At the RPBE level, an ordered alloy with Pb substituting for 1 of 16 Si atoms in silicon (space group Fd-3m) (electrically neutral F-43m cell of Si15Pb, shear loading along [11-2] on (111), fully relaxed apart from the imposed shear) shows a true shear stress (at 1.4% shear strain) of 0.67 GPa, a true shear stress (at 3.5% shear strain) of 1.62 GPa, a true shear stress (at 7% shear strain) of 3.01 GPa, a true shear stress (at 10.5% shear strain) of 4.12 GPa, a true shear stress (at 14% shear strain) of 4.94 GPa and a true shear stress (at 17.5% shear strain) of 5.48 GPa.
According to r2SCAN meta-GGA, cubic molybdenum (space group Im-3m) (under (123)[-1-11] shear, all other stress components relaxed) has a true shear stress (at 1.4% shear strain) of 1.89 GPa, a true shear stress (at 3.5% shear strain) of 4.80 GPa, a true shear stress (at 7% shear strain) of 9.28 GPa, a true shear stress (at 10.5% shear strain) of 13.0 GPa, a true shear stress (at 14% shear strain) of 15.5 GPa and a true shear stress (at 17.5% shear strain) of 16.4 GPa.
At the r2SCAN meta-GGA level, an ordered alloy with N substituting for 1 of 16 C atoms in carbon (space group Fd-3m) (electrically neutral R3m cell of C15N, shear loading along [11-2] on (111), fully relaxed apart from the imposed shear) (remark: the cell distorts with no load, and only one orientation of that was followed) shows a true shear stress (at 1.4% shear strain) of 6.44 GPa, a true shear stress (at 3.5% shear strain) of 15.7 GPa, a true shear stress (at 5.2% shear strain) of 22.9 GPa, a true shear stress (at 6.1% shear strain) of 26.2 GPa, a true shear stress (at 7% shear strain) of 29.4 GPa and a true shear stress (at 8.8% shear strain) of 34.6 GPa.
According to RPBE, SrTiO3 (space group Pm-3m) (cubic perovskite structure, in shear on (110) along [1-10], other stresses relaxed) (remark: in r2SCAN the structure is unstable, or nearly so, even before it's strained) has a true shear stress (at 1.4% shear strain) of 1.33 GPa, a true shear stress (at 3.5% shear strain) of 3.32 GPa, a true shear stress (at 7% shear strain) of 6.50 GPa, a true shear stress (at 10.5% shear strain) of 9.41 GPa, a true shear stress (at 14% shear strain) of 11.9 GPa and a true shear stress (at 17.5% shear strain) of 14.0 GPa.
According to GGA-PBEsol, cubic indium(III) phosphide (space group F-43m) (under (001)[100] shear, all other stress components relaxed) has a true shear stress (at 21% shear strain) of 8.39 GPa, a true shear stress (at 24.5% shear strain) of 9.17 GPa, a true shear stress (at 28% shear strain) of 9.42 GPa, a true shear stress (at 31.5% shear strain) of 9.40 GPa and a true shear stress (at 35% shear strain) of 8.28 GPa.
At the r2SCAN meta-GGA level, cubic platinum (space group Fm-3m) (under (111)[11-2] shear, all other stress components relaxed) (remark: a lower, probably false magnetic state was set aside; so low a stress is rough, and there may be a later peak; run without spin, though a magnetic state lies lower at the highest stress; sensitive to the electronic smearing) shows a true shear stress (at 1.4% shear strain) of 0.56 GPa, a true shear stress (at 2.4% shear strain) of 0.85 GPa, a true shear stress (at 3% shear strain) of 0.95 GPa, a true shear stress (at 3.5% shear strain) of 1.02 GPa, a true shear stress (at 4.4% shear strain) of 1.07 GPa and a true shear stress (at 5.2% shear strain) of 1.05 GPa.
According to RPBE, an ordered alloy with S substituting for 1 of 8 N atoms in aluminum nitride (space group P63mc) (wurtzite phase, neutral Al8N7S cell with P3m1 symmetry, sheared on the (10-10) plane in the [-12-10] direction, all other stresses relaxed to zero) has a true shear stress (at 21% shear strain) of 15.6 GPa, a true shear stress (at 22.6% shear strain) of 15.7 GPa, a true shear stress (at 24.5% shear strain) of 15.5 GPa and a true shear stress (at 28% shear strain) of 14.1 GPa.
At the GGA-PBEsol level, an ordered alloy with Sc substituting for 1 of 2 Ga atoms in gallium(III) nitride (space group P63mc) (wurtzite, charge-neutral GaScN2 cell, space group P3m1, Sc occupying entire (0001) planes, (10-10)[-12-10] shear with all other stress components relaxed) shows a true shear stress (at 1.4% shear strain) of 0.96 GPa, a true shear stress (at 3.5% shear strain) of 2.37 GPa, a true shear stress (at 7% shear strain) of 4.50 GPa, a true shear stress (at 10.5% shear strain) of 6.15 GPa, a true shear stress (at 14% shear strain) of 7.23 GPa and a true shear stress (at 17.5% shear strain) of 7.60 GPa.